[LAK] (010)-oriented CrSi₂ surface (space group Fddd, no. 70), thickness t = 9.5 Å (remark: doubtful): net magnetic moment μ = 0.27 μB/atom
[r2SCAN+rVV10] AuCoO2 (space group R-3m), (11-20) surface, 10.0 Å film: net magnetic moment μ = 0.28 μB/atom
[BEEF-vdW] VFePt₂ (space group Pmmn, no. 59) (remark: doubtful): net magnetic moment μ = 0.46 μB/atom
[DFT-PBEsol] K₂AuCoO₄ (space group Amm2, no. 38): net magnetic moment μ = 0.25 μB/atom
[PBEsol+SOC] FeSi, (110) film, about 14 Å thick, with Mn for the outermost Fe: net magnetic moment μ = 0.20 μB/atom
[DFT-PBEsol] ordered Sr₀.₅Ca₀.₅Ni₂F₆ (space group C2/m, no. 12): net magnetic moment μ = 0.44 μB/atom
[PBEsol+SOC] FePd₂O₆ (space group P-31m, no. 162), free-standing 2D crystal, 2-layer slab: net magnetic moment μ = 0.22 μB/atom
[HISS] FePd4Co3Pt (space group Cm): net magnetic moment μ = 1.30 μB/atom
[vdW-DF2] (010)-oriented FeCoSi surface (space group Pnma, no. 62), thickness t = 5.6 Å: net magnetic moment μ = 0.95 μB/atom
[DFT-HSE06] WIrCo2 (space group Cmcm), (010) surface, 8.9 Å film: net magnetic moment μ = 0.78 μB/atom
[DFT (LDA)] (11-20)-oriented Ni₇Cu₂ surface (space group P-31m, no. 162), thickness t = 6.4 Å: net magnetic moment μ = 0.44 μB/atom
[DFT-r2SCAN] DyNi2Si2 (space group I4/mmm): net magnetic moment μ = 0.98 μB/atom
[DFT-PBEsol] (101)-oriented Ba₃Ni₂O₆ surface (space group I4/mmm, no. 139), thickness t = 3.8 Å: net magnetic moment μ = 0.22 μB/atom
[DFT (LDA)] RhPtNiGa (space group F-43m, no. 216): net magnetic moment μ = 0.18 μB/atom
[DFT-PBEsol] (11-20)-oriented DyCuSn surface (space group P6₃mc, no. 186), thickness t = 4.5 Å: net magnetic moment μ = 1.60 μB/atom
[WC] FePd3Cu (space group Cmcm): net magnetic moment μ = 0.80 μB/atom
[DFT-PBEsol] CoTi2Se4 (space group C2/m), (001) surface, 10.7 Å film: net magnetic moment μ = 0.07 μB/atom
[DFT-PBEsol] Mn₂ZnC (space group P6₃/mmc, no. 194): net magnetic moment μ = 0.93 μB/atom
[DFT-PBEsol] ZrMnGe, (001)-oriented slab, ~14 Å thick, indexed on the ordered crystal's axes: net magnetic moment μ = 0.39 μB/atom
[DFT-PBEsol] Ti5Mn4Co (space group P4/mmm), (110) surface, 6.2 Å film (remark: doubtful): net magnetic moment μ = 0.50 μB/atom
[DFT-PBEsol] (10-10)-oriented UPtSn surface (space group P-62m, no. 189), thickness t = 19.0 Å: net magnetic moment μ = 0.88 μB/atom
[DFT-r2SCAN] (100)-oriented monoclinic NaNiO₂ surface, thickness t = 5.0 Å: net magnetic moment μ = 0.25 μB/atom
[DFT-r2SCAN] (110)-oriented Co₂Pt₂NiAl surface (space group P4mm, no. 99), thickness t = 5.7 Å (remark: doubtful): net magnetic moment μ = 0.77 μB/atom
[MS-PBEl] Mn₅Cr₃Co₄Ge₄ (space group P-43m, no. 215) (remark: doubtful): net magnetic moment μ = 0.56 μB/atom